First-principles data

According to revTPSS, Cr₁₂IrRh₃ [No. 202] (remark: doubtful: it includes the strain energy of another functional's geometry) has an enthalpy of mixing ΔH_mix from the Pm3̄n end members Cr₃Ir and Cr₃Rh of -0.687 meV/atom. At the HSE06 level, Hf3Cr3As2P [P-6] shows an E_f of -0.47 eV atom⁻¹. According to r2SCAN, Sr substituting for Ca (site 1 of 2) in Ca2RuAgO6 [R3] (1 in 14) has a lattice parameter along the a axis of 5.625 Å, a lattice parameter c of 13.76 Å, an average nearest-neighbor distance at the 6-coordinate dopant site of 2.529 Å and a volume change per atom of 0.219 %. According to HSE06, Re substituting for W (site 2 of 3) in W7Mo5 [Cmmm] (1 in 14) has an average DOS within approximately ±0.4 eV of the Fermi level of 0.423 states/eV per atom. At the AM05 level, ordered Hf₀.₅Zr₀.₅Re₂ [No. 186] (remark: doubtful: it includes the strain energy of another functional's geometry) shows an E_f of -0.36 eV atom⁻¹. At the HSEsol level, CaS₂C₂O₆F₆ [No. 148] shows a calculated band gap E_g of 8.49 eV. At the HSE06 level, a (112̄0) slab of Pb₂SnSTe₂ [No. 164] (film thickness 4.4 Å) shows a VBM depth below vacuum of 4.88 eV. At the PBEsol level, Rb₂TlBr₃ [No. 71] shows an incompressibility of 16 GPa. At the vdW-DF-cx level, TiRhP [P-62m] shows an average DOS within approximately ±0.2 eV of the Fermi level of 0.519 states/eV per atom. According to HISS, the (010) surface of Pb5SSe3Te [Cm] (8.7 Å film) has a calculated direct band gap of 1.964 eV. At the r2SCAN level, a neutral Ag vacancy defect (Vac_Ag) in MgYAgCu [No. 216] (32-atom supercell, elemental reference states) shows a formation enthalpy of 0.65 eV. According to PBEsol, Ba₃Mg₃Au₆Zn₂Cd [No. 5] has an average DOS within approximately ±0.4 eV of the Fermi level of 0.471 states/eV per atom and an enthalpy of mixing ΔH_mix from the C2 end members BaMgAu₂Zn and BaMgAu₂Cd of 4.507 meV/atom. At the HSE06 level, a neutral Pd-on-Cu antisite defect (Pd_Cu) (next to 1 As, 5 Cu and 8 Pd) in Pd₄Cu₃As [No. 139] (32-atom supercell, elemental reference states) (remark: doubtful: it includes the strain energy of another functional's geometry) shows a formation enthalpy of 0.13 eV. At the PBEsol level, a (001) slab of CaNi₄Si₆ [No. 121] (film thickness 8.4 Å) shows a specific surface energy of 1.28 J m⁻². At the r2SCAN level, YLuInSc3Pd6 [Imm2] shows a volumetric mass density of 8.525 g cm⁻³, a mean nearest-neighbour distance of 2.851 Å, a lattice parameter along the a axis of 4.716 Å, a lattice parameter b of 6.731 Å, a lattice parameter c of 14.14 Å and a Lu–neighbour distance averaged over the 8 closest atoms of 2.869 Å. At the vdW-DF3-opt1 level, a neutral Ti-on-Nb antisite defect (Ti_Nb) (site 2 of 3) in Zr₂TiNb₃N₆ [No. 156] (48-atom supercell) shows an average DOS within approximately ±0.4 eV of the Fermi level of 0.382 states/eV per atom.